First-principles data

We ran DFT-r2SCAN on V4MgC2Sb in P-6m2 and found that its ΔHf is -0.33 eV atom⁻¹.
When CuInS2 (chalcopyrite, I-42d) at ambient pressure is measured, the band gap is 1.5 eV. We ran DFT-PBEsol on chalcopyrite CuInS2 in I-42d (at 1.5 GPa) (remark: doubtful: the gap is so narrow that the bands may be crossed or inverted) and found that its calculated VBM–CBM gap is 0.08 eV.
We ran DFT (LDA) on NaCl-type BaTe (-0.75% isotropic strain within the (001) plane) and found that its energy difference ΔE with respect to the unstrained lattice is 1.496 meV per atom and its average in-plane stress (σxx + σyy)/2 (tensile > 0) is -0.825 GPa.
When zinc blende Si0.5Ge0.5 in F-43m (+1.2% [001]/[110] shear strain) is calculated with DFT-HSE06, the calculated direct band gap is 2.554 eV, the energy difference ΔE with respect to the unstrained lattice is 0.740 meV per atom and the stress in shear is 0.932 GPa.
We ran PBEsol+D3(BJ) on cubic BaIn2 in Fd-3m and found that its N(E) within ~0.2 eV of EF is 0.611 states/eV per atom.
When cubic MnRuNiAl in F-43m is calculated with AM05, the lowest ω_opt(Γ) (< 0 if imaginary) is 208.1 1/cm.
When Sc2TeS in R3m (+1% biaxial strain in the (11-20) plane) is calculated with PET-OMat-S (machine-learned potential), the volume per atom is 21.6 Å3/atom.
When monoclinic Br2ICl in C2/m (+3% isotropic strain within the (001) plane) is calculated with GLLB-SC, the calculated VBM–CBM gap is 2.38 eV.
We ran DFT-HSE06 on monoclinic PbGe2Te3 in Cm (-2% isotropic strain within the (001) plane) and found that its calculated VBM–CBM gap is 0.78 eV.
When orthorhombic YZrCu2 in Amm2 is calculated with DFT-HSE06, the ΔHf is -0.09 eV atom⁻¹.
We ran DFT-PBEsol on Na3Ba2CaP2As in Amm2 and found that its lowest ω_opt(Γ) (< 0 if imaginary) is 68.62 1/cm.
We ran DFT-HSE06 on CsKNaAs in P-3m1 (on the lattice of CsKNaP) and found that its lowest ω_opt(Γ) (< 0 if imaginary) is 30.58 1/cm.